Computed values

SmPdGa (space group Pnma, no. 62) by r²SCAN => reflectivity at 450 nm 42 %, reflectivity at 550 nm 51 %, reflectivity at 633 nm 58 %, reflectivity at 650 nm 59 %
ScZr2NiCu2Al3 (space group Amm2, no. 38) by r²SCAN => 3d-projected electron count per Cu site in the occupied bands 9.6, centroid of the occupied Cu 3d PDOS (EF = 0) -3.52 eV, 3p-projected electron count per Al site in the occupied bands 2.6, centroid of the occupied Al 3p PDOS (EF = 0) -2.87 eV
Sr3Au6Ge2Si (space group P-3m1) by r²SCAN => unscreened Drude ħω_p 3.57 eV, smallest eigenvalue of the unscreened plasma frequency tensor 3.12 eV, lowest plasmon energy 11.40 eV, solar absorptance αs (opaque) 50 %, VLT (10 nm film) 26 %, hyperbolic bandwidth 0.00 eV
MgPdRh2O6 (space group Cmmm) by HSE => computed bandgap 0.00 eV
Cu2ZnSiTe2Se2 (space group Fmm2, no. 42) by r²SCAN => n-type DOS effective mass 0.25 m0, Nc at 300 K 3.2e+18 cm^-3, energy separation to the next conduction band 1.51 eV, effective mass of a hole (m*h) 0.41 m0, density of states effective mass of holes 0.86 m0, hole effective density of states (Nv) at 300 K 2e+19 cm^-3
RbLuNiS3 (space group P2_1/m, no. 11) by HSE => computed bandgap 1.65 eV
V4MnRu5 (space group P4/mmm) by r²SCAN => average V Bader charge 1.14 e, average Mn Bader charge 0.66 e, average Ru Bader charge -1.04 e
Mn3Fe (space group Pmmm, no. 47) by r²SCAN => mean ε2 over 800–2500 nm (interband only, no Drude term) 29
Sr4HfN4 (space group P-1) by r2SCAN shifted to the HSE06 gap => zero-frequency electronic refractive index 2.34, high-frequency relative permittivity 5.45, refractive index at 589 nm 2.54, Δn(λ → ∞) 0.071, birefringence at 589 nm 0.135, absorption threshold for vertical transitions at α = 1 μm⁻¹ 2.49 eV
EuGa2(SeO3)4 (space group P2/m, no. 10) by HSE => computed minimum direct band gap 2.29 eV
NiRh2Ir (space group P4mm, no. 99) by r²SCAN => ε″ (interband, 3 eV) 14, ε″ (interband, 5 eV) 4.5
LiNbO3-type zinc metatitanate (space group R3c, no. 161) by r²SCAN => average Zn Bader charge 1.38 e, average Ti Bader charge 2.34 e, average O Bader charge -1.24 e
ScPt2Ga2 (space group P21/m) by r²SCAN => mean ε2 over 800–2500 nm (interband only, no Drude term) 27
LaY2ScSe4 (space group P2/m, no. 10) by r²SCAN => Sc NQCC (absolute value) 1.10 MHz, highest nuclear quadrupole resonance frequency of scandium 0.233 MHz
NbVPd2 (space group P4/mmm, no. 123) by r²SCAN => shortest V–Pd bond length 2.73 Å, Nb–Nb nearest-neighbor distance 2.78 Å
PtSn2 (space group P2_1/c, no. 14), tin-119 Mössbauer spectra by r²SCAN => average Mössbauer isomer shift (IS) referenced to CaSnO3 or SnO2 2.17 mm/s
Y6TcO12 (space group R-3, no. 148) by r²SCAN => 4d-projected electron count per Y site in the occupied bands 1.2, VBM-referenced center of mass of the occupied Y 4d partial DOS -3.28 eV, 4d-projected electron count per Tc site in the occupied bands 4.3, VBM-referenced center of mass of the occupied Tc 4d partial DOS -5.24 eV, 2p-projected electron count per O site in the occupied bands 4.9, VBM-referenced center of mass of the occupied O 2p partial DOS -2.85 eV
C12H19Cl3N2O (space group P1, no. 1) by r2SCAN+rVV10 => E_hull 175 meV per atom, cohesion energy 4.40 eV per atom, density 1.47 g/cm³
Tm5Si3C (space group P63/mcm) by r²SCAN => reflectivity at 450 nm 45 %, reflectivity at 550 nm 44 %, reflectivity at 633 nm 42 %, reflectivity at 650 nm 41 %
Na2SrThBr8 (space group P2/m, no. 10) by r2SCAN+rVV10 => 6d-projected electron count per Th site in the occupied bands 2.1, 5f-projected electron count per Th site in the occupied bands 0.6, VBM-referenced center of mass of the occupied Th 5f partial DOS -1.59 eV, 4p-projected electron count per Br site in the occupied bands 5.5, VBM-referenced center of mass of the occupied Br 4p partial DOS -1.58 eV
Fr2LiF3 (space group C2/m, no. 12) by r²SCAN => heat of formation -2.89 eV per atom
CeAs (space group Fm-3m) by r2SCAN+rVV10 => Re εr at 633 nm wavelength 11, absorptive part ε2 of the complex permittivity for 633 nm light 9.2
Ti3InO (space group Imma, no. 74) by r²SCAN => electronic DOS at the Fermi energy 0.39 per eV per atom
NbAgAu (space group P4/nmm, no. 129) by r²SCAN => C_abs/V of a small sphere in water (400–700 nm) 15 μm²/μm³, C_abs/V of a small sphere in water (700–1350 nm) 3.7 μm²/μm³